DFT results

compound, space group, system, theory, result, measured
V4WIr5, No. 123, "(110) slab, film thickness 7.7 Å", PBEsol, electronic density of states near the Fermi level (within about 0.2 eV) 1.232 states/eV per atom, -
Pt4NiAu, P4/mmm, "(110) surface, 7.8 Å film", HSEsol, electron work function 5.45 eV, -
TiSiGe, No. 43, "(010) slab, film thickness 6.5 Å", PET-OMat-S (machine-learned potential), E_surf 1.53 J m⁻², -
Ba2BiInSe5, No. 36, "titanium replacing bismuth (Ti_Bi), x_Ti = 16.7%", HSE06, theoretical width of the largest electronic gap close to E_F 1.626 eV; theoretical energy gap between occupied and unoccupied states 1.626 eV; total spin moment per cell 1 μ_B; maximum atom-resolved spin moment 0.896 μ_B, "undoped Ba2BiInSe5 (Cmc21): optical gap 1.4 eV (powder, 298 K, diffuse reflectance)"